cubic PbTiO3 (Pm-3m)
functional: GW (G0W0 from PBE)
theoretical smallest direct gap: 2.850 eV